{"formula": "clean GaAs(001)-c(4×4)β", "case": "neutral Te atom on As's site, 1.28 nm² cell", "xc": "r²SCAN+rVV10", "remark": "this method missed its lab check; may include the trapping of the dopant's carrier", "segregation energy from the eighth atomic layer to the top atomic layer (negative if favourable) [eV]": -0.66, "segregation energy from the eighth atomic layer to the second atomic layer (a fourfold site next to two anions) (negative if favourable) [eV]": -0.49, "segregation energy from the eighth atomic layer to the second atomic layer (a threefold site next to one anion) (negative if favourable) [eV]": -1.08, "energy change on moving the substituent from the eighth atomic layer to the fourth (negative if favourable) [eV]": -0.42, "segregation energy from the eighth atomic layer to the sixth atomic layer (negative if favourable) [eV]": -0.14}